MgSr$_{2}$O$_{2}$I$_{2}$ (space group C2/m, No. 12) (+2% biaxial strain in the (001) plane, other dimensions held) was studied in HSE06 hybrid DFT, where its calculated energy band gap equals 4.4 eV. Within HSE06 hybrid DFT, HgB$_{2}$GeO$_{6}$ (space group R-3, No. 148) (-1.5% biaxial strain in the (11-20) plane) is found to have a calculated energy band gap of 4.0 eV. Within HSE06 hybrid DFT, LaAg$_{2}$NaP$_{2}$ (space group P-3m1, No. 164) is found to have a calculated energy band gap of 0.4 eV. Within MGGAC, CrBiBr$_{6}$ (space group C2, No. 5) is found to have a calculated energy band gap of 2.0 eV. Within HSE06 hybrid DFT, Re$_{3}$Ge (space group I4/mmm, No. 139) (on the lattice of Mn3Ge) is found to have a calculated energy band gap of 0.0 eV. Within DFT (PBEsol), Zn$_{5}$Pb$_{3}$S$_{6}$Te$_{2}$ (space group P3m1, No. 156) (on the lattice of Cd3Zn5S6Te2) is found to have a calculated energy band gap of 0.6 eV. ordered Cd$_{0.125}$Zn$_{0.875}$O (space group P3m1, No. 156) was studied in HSE06 hybrid DFT, where its calculated energy band gap equals 1.7 eV. Al$_{5}$GaP$_{4}$As$_{2}$ (space group Cm, No. 8) was studied in GW (G0W0@PBE), where its calculated energy band gap equals 2.3 eV. Within WC, Ti6Ga2P (space group P-62m) is found to have a calculated energy band gap of 0.0 eV. Within DFT-LDA, SrCoCuGa2 (space group P4/mmm) is found to have a calculated energy band gap of 0.0 eV. Sn2CrTe2F2 (space group P-4m2) (+3% biaxial strain in the (001) plane) was studied in HSE06 hybrid DFT (remark: not the ground state), where its calculated energy band gap equals 0.0 eV. Within r2SCAN meta-GGA, PdPbI6 (space group R-3m) is found to have a calculated energy band gap of 0.0 eV.